{"formula": "(101̄0) Ta₂Mn₃Si surface", "sg": "P6₃/mmc, hexagonal", "case": "film thickness 8.3 Å", "xc": "DFT-HSE06", "theoretical band-gap energy [eV]": 0.0}
{"formula": "Co₂Pt", "case": "(001)-cut slab, thickness ~11 Å, Rh replacing the outermost Co atoms", "xc": "mBEEF", "maximum local spin moment [Bohr magnetons]": 2.098}
{"formula": "Ga₅AlSb₆", "sg": "Pmm2, orthorhombic", "case": "substitutional In on the Ga site (InGa) (site 2 of 3), substituted fraction x = 1/10", "xc": "DD-RSH-CAM", "theoretical largest energy gap near the Fermi level [eV]": 0.840, "theoretical energy gap between occupied and unoccupied states [eV]": 0.840}
{"formula": "MgZr3", "sg": "P4/mmm", "case": "neutral Mg-on-Zr antisite (next to 12 Zr), 36-atom cell", "xc": "DFT-PBEsol", "density of states within about 0.4 eV of the Fermi energy [states/eV per atom]": 1.002}
{"formula": "SrLu₂O₄", "sg": "Fddd, orthorhombic", "case": "substitutional K on the Sr site (KSr), substituted fraction x = 1/4", "xc": "DFT-r2SCAN", "unit cell dimension a [Å]": 9.652, "lattice parameter b [Å]": 9.651, "length of lattice vector c [Å]": 9.667, "⟨dNN⟩ (dopant site, 4-fold coordination) [Å]": 2.480, "relative change in mean atomic volume [%]": 0.822}
{"formula": "Hf₄Se₅S₃", "sg": "Pm, monoclinic", "xc": "rVV10", "electron effective mass [mₑ]": 0.42}
{"formula": "(112̄0) Ru₅Ni₂ surface", "sg": "R3̄m, rhombohedral", "case": "film thickness 4.0 Å", "xc": "DFT-PBEsol", "density of states within about 0.2 eV of the Fermi energy [states/eV per atom]": 1.434}
{"formula": "SrSc₂TiO₆", "sg": "Pmn2₁, orthorhombic", "case": "substitutional Na on the Sr site (NaSr), substituted fraction x = 1/4", "xc": "HSEsol", "theoretical largest energy gap near the Fermi level [eV]": 3.095, "theoretical energy gap between occupied and unoccupied states [eV]": 1.729, "M_tot per cell [Bohr magnetons]": 1, "maximum local spin moment [Bohr magnetons]": 0.724}